Simulation summary

* Ti$_6$Ge$_2$N$_9$ [R$\bar{3}$m]: r2SCAN cohesion energy 6.05 eV atom⁻¹, DOS at E$_F$ 0.268 per eV per atom
* W$_5$O$_{12}$F$_2$ [Cmmm]: r2SCAN cohesion energy 6.26 eV atom⁻¹, DOS at E$_F$ 0.192 per eV per atom
* Ti$_3$Si$_2$N$_6$ [P$\bar{3}$m1]: r2SCAN cohesion energy 6.29 eV atom⁻¹, DOS at E$_F$ 0.212 per eV per atom
* In$_2$GeO$_2$N$_2$ [Imma]: r2SCAN+rVV10 cohesion energy 4.42 eV atom⁻¹
* Zn$_2$Sb$_3$As [P2$_1$/c]: r2SCAN cohesion energy 2.34 eV atom⁻¹